| Crystal | Space group | Case | Theory | Remark | Result |
|---|---|---|---|---|---|
| monoclinic Ga2O3 | - | O-O pair (O_i–O_i), lowest-energy structure taken separately for each charge | r²SCAN | not checked against measurements | (2+/0) thermodynamic transition level above the valence band edge 0.44 eV; pressure coefficient of ε(+2/0) − E_V 5 meV/GPa; rate of change with pressure of E_C − E_T for the (+2/0) level 40 meV/GPa |
| Si2ON2 | Cmc21 | Mg on Si's site | r²SCAN with HSE06 band edges + a polaron self-interaction correction | an unsure finite-size correction; a charge may not be stable; the host's gap may be too narrow; the carriers probably lie mostly on the host's atoms | (-/2-) thermodynamic transition level above the valence band edge 2.51 eV; (-/2-) thermodynamic transition level below the conduction band edge 4.11 eV |
| K adatom on free-standing monolayer GaS | - | - | HSE | such values missed their lab check | (+/0) thermodynamic transition level above the valence band edge 2.78 eV; (+/0) thermodynamic transition level below the conduction band edge 0.46 eV; position of the +1/0 defect transition level relative to E_vac -4.00 eV; (0/-) thermodynamic transition level above the valence band edge 2.96 eV; (0/-) thermodynamic transition level below the conduction band edge 0.27 eV; position of the 0/-1 defect transition level relative to E_vac -3.81 eV |
| substitutional Re on the Se site in freestanding 2H-WSe2 monolayer | - | - | dielectric-dependent range-separated hybrid r²SCAN | such values missed their lab check | (+/0) thermodynamic transition level above the valence band edge 0.30 eV; (+/0) thermodynamic transition level below the conduction band edge 2.27 eV; position of the +1/0 defect transition level relative to E_vac -5.46 eV; (0/-) thermodynamic transition level above the valence band edge 2.10 eV; (0/-) thermodynamic transition level below the conduction band edge 0.48 eV; position of the 0/-1 defect transition level relative to E_vac -3.67 eV |
| beta-Si3N4 | - | Si interstitial, spin state with total moment 1 μB for defect charge +1 and 0 μB for defect charge 0 | r²SCAN | the spin is unsure; this method missed its lab check | (+/0) thermodynamic transition level above the valence band edge 2.97 eV; (+/0) thermodynamic transition level below the conduction band edge 2.02 eV |
| Si on N's site in free-standing monolayer h-BN | - | - | r²SCAN+rVV10 with spin–orbit coupling | such values missed their lab check | (+/0) thermodynamic transition level above the valence band edge -0.23 eV; position of the +1/0 defect transition level relative to E_vac -6.27 eV; (0/-) thermodynamic transition level above the valence band edge 2.70 eV; position of the 0/-1 defect transition level relative to E_vac -3.35 eV |
| 4H-SiC | - | Ag substituting for C, 2b site, CN = 4 (Si), d_avg = 1.88 Å | r²SCAN with HSE06 band edges | less sure for a partly filled d or f shell; a lower state may be missing; the host's gap may be too narrow | (2+/+) thermodynamic transition level above the valence band edge 1.76 eV; (2+/+) thermodynamic transition level below the conduction band edge 1.38 eV |
| monoclinic HfO2 | P2_1/c | W substituting for Hf, spin state with total moment 0 μB for defect charge +2 and 1 μB for defect charge +1 | DD-r²SCAN | - | (2+/+) thermodynamic transition level above the valence band edge 3.12 eV; (2+/+) thermodynamic transition level below the conduction band edge 3.46 eV |
| sphalerite ZnSe | - | La substituting for Zn | DD-RSH-CAM + a hydrogenic model with r²SCAN's band mass | less sure for a partly filled d or f shell; this method missed its lab check | (+/0) thermodynamic transition level above the valence band edge 3.06 eV; (+/0) thermodynamic transition level below the conduction band edge 0.02 eV |
| tetragonal rutile SnO2 | - | Li substituting for Sn | r²SCAN with HSE06 band edges | an unsure finite-size correction; the host's gap may be too narrow; the carriers probably lie mostly on the host's atoms | (2-/3-) thermodynamic transition level above the valence band edge 2.14 eV; (2-/3-) thermodynamic transition level below the conduction band edge 0.71 eV |
| a vacancy of Mo in free-standing monolayer 2H-MoTe2 | - | - | dielectric-dependent range-separated hybrid r²SCAN | such values missed their lab check | (+/0) thermodynamic transition level above the valence band edge 0.54 eV; (+/0) thermodynamic transition level below the conduction band edge 1.37 eV; position of the +1/0 defect transition level relative to E_vac -4.86 eV; (0/-) thermodynamic transition level above the valence band edge 1.03 eV; (0/-) thermodynamic transition level below the conduction band edge 0.87 eV; position of the 0/-1 defect transition level relative to E_vac -4.37 eV |
| added In atom in a-SiOCN (11% H) | - | average of the lowest-energy sites of the cells | HSE06 on r²SCAN geometries | not checked against measurements; the glass is a bond-switching model; charge or spin leaves the guest in some cells | (2+/+) thermodynamic transition level above the valence band edge 0.05 eV |
| wurtzite AlN | - | interstitial Ru atom | r²SCAN with HSE06 band edges | a lower state may be missing; not converged with the cell's size; less sure for a partly filled d or f shell; the host's gap may be too narrow | (-/2-) thermodynamic transition level above the valence band edge 4.97 eV; (-/2-) thermodynamic transition level below the conduction band edge 0.63 eV |
| wurtzite GaN | P63mc | Ca on Ga's site next to a vacancy of N, net spin 1 μB at charge +1 and 0 μB at charge 0 | HISS | this method missed its lab check | (+/0) thermodynamic transition level above the valence band edge 1.37 eV; (+/0) thermodynamic transition level below the conduction band edge 2.69 eV |
| diamond cubic Si | - | Au-F pair (Au_Si–F_i), spin state with total moment 1 μB for defect charge +1 and 2 μB for defect charge 0 | r²SCAN | it has rearranged away from the named sites; the spin is unsure; this method missed its lab check | (+/0) thermodynamic transition level above the valence band edge 0.20 eV; (+/0) thermodynamic transition level below the conduction band edge 0.57 eV |
| interstitial O in amorphous In-Zn oxide (In:Zn = 1:3) | - | at a site where it rests at charge 0 as a peroxide ion, with O bonded to Zn at 1.98 Å, In at 2.18 Å, and O bonded to Zn at 1.94 Å, Zn at 2.08 Å, In at 2.27 Å | HSE | a learned potential made the glass; not checked against measurements, and a related check on crystals missed; one site in one model; includes a lasting rearrangement of the glass | (0/2-) thermodynamic transition level above the valence band edge 1.40 eV |
| zinc-blende SiGe | - | Cd substituting for Si, alloy with ordered site occupancies, energetically preferred defect structure taken separately for each charge | r²SCAN | the spin is unsure; not checked against measurements | (0/-) thermodynamic transition level above the valence band edge 0.17 eV; pressure coefficient of ε(0/-1) − E_V -1 meV/GPa; rate of change with pressure of E_C − E_T for the (0/-1) level -16 meV/GPa |
| a-SiOC with 9% C and no H, with a single Ru interstitial | - | average of the lowest-energy sites of the cells | r²SCAN+rVV10 on r²SCAN geometries | not checked against measurements; the glass is a bond-switching model | (2+/+) thermodynamic transition level above the valence band edge 0.92 eV; (+/0) thermodynamic transition level above the valence band edge 1.72 eV; (0/-) thermodynamic transition level above the valence band edge 3.60 eV |
| InAl7N8 | Cm | interstitial W atom, alloy with ordered site occupancies | HSE | a lower state may be missing; spin-orbit coupling matters here, and is left out; less sure for a partly filled d or f shell; a charge may not be stable; the host's gap may be too narrow; this method missed its lab check | (5+/4+) thermodynamic transition level above the valence band edge 0.06 eV; (5+/4+) thermodynamic transition level below the conduction band edge 4.49 eV |
| substitutional Zr on the W site in freestanding 2H-WTe2 monolayer | - | - | r²SCAN+rVV10 | such values missed their lab check | (+/0) thermodynamic transition level above the valence band edge -0.17 eV; (+/0) thermodynamic transition level below the conduction band edge 1.35 eV; position of the +1/0 defect transition level relative to E_vac -5.05 eV; (0/-) thermodynamic transition level above the valence band edge 0.42 eV; (0/-) thermodynamic transition level below the conduction band edge 0.76 eV; position of the 0/-1 defect transition level relative to E_vac -4.46 eV |
| cubic Sc2O3 | Ia-3 | P substituting for O | G0W0 from r²SCAN + r²SCAN relaxation energies | an unsure finite-size correction; the host's gap may be too narrow; not converged with the cell's size; not checked against measurements | (5+/3+) thermodynamic transition level above the valence band edge 2.68 eV |
| alpha-Al2O3 | - | P substituting for Al, spin state with total moment 0 μB for defect charge -2 and 1 μB for defect charge -3 | HSE | one charge is never the lowest (negative U) | (2-/3-) thermodynamic transition level above the valence band edge 7.25 eV; (2-/3-) thermodynamic transition level below the conduction band edge 0.86 eV |
| cobalt substituting for tungsten next to one hydrogen adatom in free-standing monolayer 2H-WS2 | - | - | r²SCAN+rVV10 with spin–orbit coupling | such values missed their lab check | (-/2-) thermodynamic transition level above the valence band edge 2.16 eV; (-/2-) thermodynamic transition level below the conduction band edge -0.44 eV; position of the -1/-2 defect transition level relative to E_vac -3.57 eV |
| GaAl7N8 | Cm | Zr substituting for Ga, alloy with ordered site occupancies | DD-RSH-CAM | less sure for a partly filled d or f shell; a lower state may be missing; this method missed its lab check | (+/0) thermodynamic transition level above the valence band edge 5.14 eV; (+/0) thermodynamic transition level below the conduction band edge 0.85 eV; (0/-) thermodynamic transition level above the valence band edge 5.81 eV; (0/-) thermodynamic transition level below the conduction band edge 0.18 eV |